We ran r2SCAN+U fit to orders on the cobalt palladium fluoride CoPdF6 (space group R-3, no. 148) and found that its spin-wave bandwidth (total-energy mapping method) is 6 meV, its paramagnetic Curie temperature θp by total-energy mapping of magnetic orders is 22 K and its Dsw (energy-mapping method) is 27 meV Å².
We ran r2SCAN+U+rVV10 fit to orders on tetragonal BiCoO3 and found that its spin-wave bandwidth (total-energy mapping method) is 78 meV, its paramagnetic Curie temperature θp by total-energy mapping of magnetic orders is -712 K and its spin-wave velocity vsw from exchange constants fitted to different magnetic orders is 31.0 km/s.
When the lanthanum nickel chromium oxide La2NiCrO6 (space group P2_1/c, no. 14) is calculated with r2SCAN+U fit to orders, the spin-wave bandwidth (total-energy mapping method) is 68 meV, the paramagnetic Curie temperature θp by total-energy mapping of magnetic orders is 119 K and the Dsw (energy-mapping method) is 54 meV Å².
When cubic perovskite TlMnF3 is calculated with r2SCAN+U fit to orders, the spin-wave bandwidth (total-energy mapping method) is 10 meV, the paramagnetic Curie temperature θp by total-energy mapping of magnetic orders is -106 K, the spin-wave velocity vsw from exchange constants fitted to different magnetic orders is 3.6 km/s and the mean-field Néel temperature T_N from energy mapping is 94 K. Measurements on it find a Curie-Weiss temperature of -125 K (cubic).